Simulation summary

Q: What does r2SCAN give for rhombohedral LaAl3Ge3 (space group R-3)?
A: The single-crystal elastic constant C11 is 135 GPa, the single-crystal elastic constant C12 is 37.2 GPa, the single-crystal elastic constant C13 is 30.6 GPa, the single-crystal elastic constant C33 is 109 GPa, the single-crystal elastic constant C44 is 36.8 GPa and the single-crystal elastic constant C14 is 1.7 GPa.

Q: What does r2SCAN give for SrCoRhGe2 (space group I-4m2)?
A: The single-crystal elastic constant C11 is 171 GPa, the single-crystal elastic constant C12 is 50.3 GPa, the single-crystal elastic constant C13 is 52.4 GPa, the single-crystal elastic constant C33 is 91.3 GPa, the single-crystal elastic constant C44 is 65.5 GPa and the single-crystal elastic constant C66 is 72.1 GPa.

Q: What does r2SCAN give for orthorhombic PuRuB4 (space group Pbam)?
A: The single-crystal elastic constant C11 is 495 GPa, the single-crystal elastic constant C12 is 95.4 GPa, the single-crystal elastic constant C13 is 121 GPa, the single-crystal elastic constant C22 is 500 GPa, the single-crystal elastic constant C23 is 120 GPa and the single-crystal elastic constant C33 is 396 GPa.

Q: What does r²SCAN+U give for CsMoO(P2O7) (space group P21/c)?
A: The single-crystal elastic constant C46 is -2.1 GPa.

Q: What does r2SCAN give for monoclinic Cu2SO4 (space group C2/c)?
A: The single-crystal elastic constant C44 is 9.9 GPa, the single-crystal elastic constant C55 is 16.8 GPa, the single-crystal elastic constant C66 is 10.3 GPa, the single-crystal elastic constant C15 is -0.5 GPa, the single-crystal elastic constant C25 is 11.0 GPa and the single-crystal elastic constant C35 is 15.4 GPa.

Q: What does r2SCAN give for monoclinic Y3Au2Zn4 (space group C2/m)?
A: The single-crystal elastic constant C44 is 38.4 GPa, the single-crystal elastic constant C55 is 34.1 GPa, the single-crystal elastic constant C66 is 39.0 GPa, the single-crystal elastic constant C15 is -19.0 GPa, the single-crystal elastic constant C25 is -8.6 GPa and the single-crystal elastic constant C35 is -17.5 GPa.

Task: estimate the r2SCAN result for cubic Zr3SnO8 (space group P-43m).
Answer: single-crystal elastic constant C11 349 GPa, single-crystal elastic constant C12 162 GPa and single-crystal elastic constant C44 26.2 GPa

Task: estimate the r2SCAN result for hexagonal Ti4AlC2As (space group P-6m2).
Answer: single-crystal elastic constant C11 250 GPa, single-crystal elastic constant C12 118 GPa, single-crystal elastic constant C13 99.8 GPa, single-crystal elastic constant C33 282 GPa and single-crystal elastic constant C44 128 GPa

Q: What does r²SCAN+rVV10 give for C10H4F2 (space group P21/c)?
A: The single-crystal elastic constant C11 is 16.2 GPa, the single-crystal elastic constant C12 is 8.3 GPa, the single-crystal elastic constant C13 is 6.7 GPa, the single-crystal elastic constant C22 is 20.0 GPa, the single-crystal elastic constant C23 is 9.0 GPa and the single-crystal elastic constant C33 is 31.7 GPa.

Q: What does r²SCAN+rVV10 give for Ge2SbSe3 (space group P21/m)?
A: The single-crystal elastic constant C46 is 8.6 GPa.

Task: estimate the r²SCAN+U result for monoclinic MgV4O8 (space group C2).
Answer: single-crystal elastic constant C46 -2.5 GPa

Task: estimate the r2SCAN result for tetragonal BaAg2Ge2 (space group I4/mmm).
Answer: single-crystal elastic constant C11 110 GPa, single-crystal elastic constant C12 29.4 GPa, single-crystal elastic constant C13 48.5 GPa, single-crystal elastic constant C33 101 GPa, single-crystal elastic constant C44 42.9 GPa and single-crystal elastic constant C66 28.0 GPa